| formula | symmetry | case | method | remark | result | experiment |
|---|---|---|---|---|---|---|
| Rh | Fm-3m | (110) surface, 8.0 Å film | PBE | doubtful: it includes the strain energy of another functional's geometry | surface energy 2.42 J/m2 | - |
| Mn3Sn | P63/mmc, No. 194 | (0001)-oriented surface, slab thickness = 4.2 Å | r2SCAN+rVV10 | - | DOS near EF (about ±0.2 eV) 0.843 states/eV per atom; spin polarization near EF -44.10 %; highest spin magnetic moment among all atomic sites 3.381 μB | - |
| AlZr2 | I4/mcm, No. 140 | (101)-oriented surface, slab thickness = 8.5 Å | LDA | doubtful: it includes the strain energy of another functional's geometry | surface energy 1.89 J/m2 | - |
| Al3GaP4 | P-43m, No. 215 | - | PBEsol | - | mh* (harmonic average over directions) 0.312 m_e; largest normal-mode wavenumber at the simulation cell's Brillouin-zone center 433.7 cm^-1 | - |
| YAlO3 (yttrium orthoaluminate) | R-3, No. 148 | - | PBEsol | doubtful | conduction-band effective mass 0.63 m_e | - |
| SiSn | Cm, No. 8 | neutral O interstitial, 30-atom supercell | PBEsol | - | DOS near EF (about ±0.4 eV) 0.108 states/eV per atom | - |
| Ga2SeTe | P3m1, No. 156 | sheet, thickness 1 layer | MACE-MPA-0+D3(BJ) (machine-learned potential) | - | cleavage energy 0.32 J/m2 | - |
| P2S8Zn3 | P-4n2, No. 118 | - | PBE | - | formation enthalpy -0.57 eV atom⁻¹ | - |
| monoclinic cesium dihydrogen phosphate | P21/m, No. 11 | Si dopant on a P site, substituted fraction x = 1/4 | PBE | - | M_tot per cell 1 μB; highest spin magnetic moment among all atomic sites 0.126 μB | - |
| alpha-Zr | P63/mmc | (0001) surface, 10.2 Å film | PBEsol | - | DOS near EF (about ±0.2 eV) 1.559 states/eV per atom | - |
| WSSe | R3m | sheet, 1 layer | PET-MAD-S 1.6+D3(BJ) (machine-learned potential) | - | formation enthalpy -0.73 eV atom⁻¹ | - |
| NaPb3 | Pm-3m, No. 221 | (111)-oriented surface, slab thickness = 14.0 Å | PBEsol | - | calculated band gap 0.00 eV | bulk NaPb3 (cubic, Pm-3m): band gap 0 eV (a metal, no gap) |